Computed values

Compound	Case	Method	Remark	Result
aqueous cleavage of the In-O bond of In(OH)2(H2O)-OSn(OH)3 (a cluster model of an oxide of In, Ga, Zn or Sn, such as IGZO or ITO) by HF with H3O⁺	3 further explicit waters, etchant at 1 mol/L, its parts already together, a path on which the metal first binds the new group	PBE0-D3(BJ)/SMD//B3LYP-D4	this method missed its lab check; includes the metal's uptake of water; the metal may hold too few waters; forms with a further bridge, which can be much lower, were left out	Gibbs free energy of the reactant complex relative to the separated reactants at 25 °C -133.4 kJ/mol; Gibbs energy of activation Δ‡G for TS1 measured from the isolated reactants (formation of the In-F bond, 25 °C) -99.6 kJ/mol; Gibbs free energy of the intermediate (bond intact, new non-water ligand on the metal) relative to the separated reactants at 25 °C -150.7 kJ/mol; ΔG‡(TS2) with respect to the separated reactants for In–O bond scission at 25 °C -104.7 kJ/mol; ΔG(separated reactants → product complex) at 25 °C -131.5 kJ/mol
In_Rh in RhSi(011) (structure type MnP, Si termination, depth 0.8 Å)	axes b < a < c, In relaxes off the site	RPBE on rescaled rev-vdW-DF2 geometries	the same calculation in rev-vdW-DF2 missed its lab check on pure metals; reference state: a whole plane shifted sideways, so it may depend on the slab's size	ΔE_seg (this site minus the equivalent site at 3.3 Å depth) -1.13 eV
a-In-Ga-O (cation ratio In:Ga = 3:1)	O atom (bonded to 4 In; 2.20 Å from the defect) at interstitial H (charge -1; as H on metal; nearest metals In at 1.8 Å, In at 2.2 Å, In at 2.5 Å, In at 3.0 Å and In at 3.1 Å)	r2SCAN	such values missed their lab check; a learned potential made the glass; usually not the lowest form at this charge	¹⁷O quadrupole coupling constant (C_Q) -2.10 MHz; electric field gradient asymmetry parameter 0.69
amorphous oxide with a metal composition of In:Ga:Zn = 2:1:1	O atom (bonded to 1 In, 1 Ga and 1 Zn at 1.78 to 2.13 Å), defect-free, quenched sample 7	LAK on r2SCAN geometries	such values missed their lab check; a learned potential made the glass	¹⁷O quadrupole coupling constant (C_Q) 3.49 MHz
reactant complex of the gas-phase ligand exchange SiH3N(CH3)2 + AlI3 → SiH3I + Al(N(CH3)2)I2	singlet	PW6B95-D3(BJ)//ωB97X-D3(BJ)	not checked against measurements	relative enthalpy at 298 K (vs. separated reactants) -143.7 kJ/mol
amorphous oxide with a metal composition of In:Ga:Zn = 2:1:3	O atom (bonded to 2 In, 1 Ga and 1 Zn at 1.94 to 2.24 Å), defect-free, quenched sample 2	HSE06 on r2SCAN geometries	such values missed their lab check; a learned potential made the glass	¹⁷O quadrupole coupling constant (C_Q) 2.76 MHz
the aqueous cleavage of the Si-N bond of Si(NHSiH3)2(OH)-NHSiH3 (a cluster model of silicon nitride) by NH2OH (by its O)	3 further explicit waters, etchant at 1 mol/L, associative path	ωB97M-V/SMD//B3LYP-D4	this method missed its lab check	E_elec(TS3, Si–N cleavage) − ΣE_elec(isolated reactants) -25.9 kJ/mol; Eel(product complex) − Eel(separated reactants) -56.2 kJ/mol
amorphous Ga2O3	one H2 molecule, at one cell's lowest site, centred 2.66 Å from the nearest atom of the undisturbed glass, closest contact H to O 2.35 Å, at rest	r2SCAN+rVV10	a learned potential made the glass; for the intact gas, which may also react with the glass	q_Bader(molecule) -0.01 e; molecular bond length d 0.751 angstrom; maximum host-atom displacement 0.04 angstrom; glass-network distortion energy ΔE_dist 0.01 eV